Computed values

C in Fd-3m, in tension along [211], other stresses relaxed | DFT (r2SCAN) (remark: on a k-mesh that may miss the band edges) | theoretical band gap at 12.5% tensile strain 1.82 eV | theoretical band gap at 15% tensile strain 0.13 eV
free pair of neutral krypton and bismuth atoms, most stable electronic state found | scalar-relativistic r²SCAN | HOMO eigenvalue at an interatomic distance of 1.4 Å -3.26 eV | HOMO eigenvalue at an interatomic distance of 1.5 Å -3.27 eV | HOMO eigenvalue at an interatomic distance of 1.6 Å -3.29 eV | HOMO eigenvalue at an interatomic distance of 1.8 Å -3.37 eV | HOMO eigenvalue at an interatomic distance of 2 Å -3.47 eV | HOMO eigenvalue at an interatomic distance of 2.2 Å -3.58 eV
O(2×2)/Ru(0001) surface with hcp-site O at 1/4 ML coverage, N atom (bonded to 2 C and Zr, and to Ru of the surface; one of 2 alike) of intact adsorbed Zr(NMe2)4, surface coverage 0.99 nm⁻² | r²SCAN ΔSCF on r²SCAN+rVV10 geometries (remark: its lab check passed, but had no case like this) | E$_{B}$(N 1s) (E$_{F}$ = 0, calibrated to one experimental line) 397.50 eV
HfZrO4 in P21, Ta on Hf's site, an ordered alloy | G0W0 from r²SCAN + r²SCAN relaxation energies (remark: spin-orbit coupling matters here, and is left out; less sure for a partly filled d or f shell; the host's gap may be too narrow; not converged with the cell's size; not checked against measurements) | (+1/0) defect level above the top of the valence band 4.81 eV
β-ZrF$_{4}$(100) carrying one extra ZrF$_{4}$ formula unit, reaction Zr* + F* + Al(CH3)3(g) → Zr(CH3)* + AlF(CH3)2(g) at the added Zr atom (originally bonded to 6 F), lateral cell area of 1.54 nm² | rev-vdW-DF2//r²SCAN+rVV10 (remark: not checked against measurements) | reaction energy ΔE for taking up the ligand 0.26 eV
GaN:Be,O (rock salt, Be cation fraction 2.08%, O anion fraction 2.08%), no applied stress, one SQS realization with cell contents Ga$_{47}$BeN$_{47}$O | r²SCAN+rVV10 | ECN of O 5.1 | mean bond distance of O to its bonded neighbours 2.113 angstrom
the gas-phase dissociation AlCl(NH2)2 → Al(NH2)2 + Cl | r²SCAN-D4//ωB97X-D3(BJ) (remark: not checked against measurements) | ΔE$_{diss}$(0 K) 5.16 eV
amorphous phase of In-Ga-Zn-O with 2:1:2 cation stoichiometry, In atom (neighbours O at 2.05, 2.19, 2.21, 2.31 and 2.49 Å; H at 1.84 Å; nearest metal In at 2.94 Å; 1.84 Å from the defect) at an O vacancy holding one H (charge -1; as H on metal; the missing O was bonded to 2 In and 2 Zn; nearest metals In at 2.2 Å, In at 2.2 Å, Zn at 2.5 Å, Zn at 2.9 Å and Zn at 3.0 Å) | LAK on r²SCAN geometries (remark: such values missed their lab check, which had only other elements; a learned potential made the glass; it may ionize in a larger cell; metals trap two of the electrons, and in HSE06 such forms are almost never as stable as charge +1; includes a lasting rearrangement of the glass) | ¹¹⁵In NMR quadrupolar coupling parameter C_Q -358 MHz | EFG tensor asymmetry 0.41
amorphous phase of In-Ga-Zn-O with 2:1:3 cation stoichiometry, In atom (bonded to 6 O; 3.96 Å from the defect) at interstitial H (charge +1; as a hydroxyl; nearest metals Zn at 2.5 Å, Zn at 2.5 Å, In at 2.7 Å, Zn at 2.7 Å and In at 3.0 Å) | HSE06 on r²SCAN geometries (remark: such values missed their lab check, which had only other elements; a learned potential made the glass) | ¹¹⁵In NMR quadrupolar coupling parameter C_Q 250 MHz
In-Ga-O in the amorphous phase (In:Ga at. ratio 1:1), O atom (bonded to 2 In and 1 Ga; 2.54 Å from the defect) at an O vacancy (charge +2; the missing O was bonded to 3 In; nearest metals In at 1.9 Å, In at 2.3 Å, In at 2.4 Å, In at 3.1 Å and Ga at 3.2 Å) | DFT (r2SCAN) (remark: not checked against measurements; a learned potential made the glass; without the cell's charged background, about 0.2 eV higher per unit of positive charge; with the core hole its sign may differ) | ΔE$_{B}$(O 1s, initial state) with respect to the pristine-film O average -0.21 eV | initial-state ΔBE(O 1s) vs. the same atom without the defect 0.28 eV
m-hafnium oxide, P substituting for Hf (P$_\text{Hf}$), most stable geometry for each charge state | DFT (r2SCAN) (remark: not checked against measurements) | (+1/-1) defect level above the top of the valence band 2.39 eV | dε(+1/-1)/dP, referenced to the VBM 11 meV/GPa | pressure coefficient of E$_{C}$ − ε(+1/-1) -6 meV/GPa
gaseous RuF6, name: ruthenium hexafluoride | ωB97X-D3(BJ) | ZPE 0.400 eV | lowest vibrational frequency in the harmonic approximation 150 cm-1 | highest normal-mode frequency (harmonic) 764 cm-1
the gas-phase dissociative ionization e⁻ + Ni(CO)2(NCMe) → Ni(CO)2⁺ + MeCN + 2 e⁻, NCMe: acetonitrile | PBE0-D3(BJ)//ωB97X-D3(BJ) (remark: not checked against measurements; the double hybrid and the other functionals disagree) | E$_{th}$ (thermochemical, 0 K) 8.51 eV
InP in F-43m, intrinsic stacking fault on (111), with 10×10²⁰ free holes per cm³ | DFT (r2SCAN) (remark: not checked against measurements) | fault energy per unit area 19.8 mJ/m²
gaseous Ir(hfac)(cod)⁺, doublet, cation of: (1,5-cyclooctadiene)(hexafluoroacetylacetonato)iridium | ωB97X-D3(BJ) | ZPE 6.934 eV
gaseous (cyclopentadienyl)indium (InCp), In atom (bonded to 5 C), single molecule in vacuum | HSE06 ΔSCF on r²SCAN+rVV10 geometries (remark: its lab check passed, but lacked some of these elements; its calibration, in a metal, may not carry over) | In 3d5/2 ionization potential (IP, relative to vacuum, aligned to one experimental line) 450.64 eV
CHF$_{2}$CF$_{2}$CHF$_{2}$⁻(g, loosely bound complex) → CHF$_{2}$CFCHF$_{2}$⁻(g) + F(g), parent molecule: 1,1,2,2,3,3-hexafluoropropane | ωB97M-V//ωB97X-D3(BJ) (remark: not checked against measurements; the ion is at best metastable) | dissociation energy D_0 2.88 eV
orthorhombic disilicon dinitride oxide in Cmc2$_{1}$, S substituting for N (S$_\text{N}$) | G0W0 from r²SCAN + r²SCAN relaxation energies (remark: an unsure finite-size correction; a charge may not be stable; the host's gap may be too narrow; the carriers probably lie mostly on the host's atoms; not converged with the cell's size; not checked against measurements) | (-2/-3) defect level above the top of the valence band 6.24 eV
gaseous W(NtBu)2, name: bis(tert-butylimido)tungsten | ωB97X-D3(BJ) | net Hirshfeld charge on the W atom 0.35 e | Hirshfeld charge on each tert-butylimido ligand -0.17 e
model native oxide of Cu: Cu$_{2}$O(100), bridging OH coverage 5.6 per nm², HfCl4 adsorbed, 1.43 nm² supercell, gas pressure 10 Pa | transition-state theory on r²SCAN+rVV10 (remark: not checked against measurements) | log10(equilibrium coverage) of the molecularly adsorbed species at 250 °C, as a fraction of sites and with reactions neglected 0.0
HCO adsorbed on the Ir(211) surface | RPBE//rev-vdW-DF2 (remark: the same calculation in rev-vdW-DF2 missed its lab check) | formation energy referenced to gas-phase CH$_{4}$, H$_{2}$O and H$_{2}$ 1.18 eV
free pair of neutral antimony and rhenium atoms, lowest unrestricted SCF solution located | scalar-relativistic r²SCAN | twice the total spin projection (2S_z) at 1.6 Å 2 | twice the total spin projection (2S_z) at 2 Å 2
reaction Mo((CH3)3CN)2(N(CH3)2)(NH3)* → Mo((CH3)3CN)2(NH3)* + N(CH3)2* on Mo/N-terminated β-Mo2N(001) | rev-vdW-DF2 (remark: this method puts whole depositions too far uphill; the program warned about an electronic state) | reaction energy E$_{rxn}$, non-interacting separate adsorbates 0.02 eV
one Ti atom on unsupported monolayer 1H-MoS$_{2}$ with a 21.8° tilt boundary of pentagon-heptagon pairs, Mo-Mo bonded | HSE06+rVV10 on r²SCAN+rVV10 geometries (remark: not checked against measurements; assumes that the spin changes freely; leaving the opening costs more) | permeation barrier across the sheet, referenced to the landing site 1.11 eV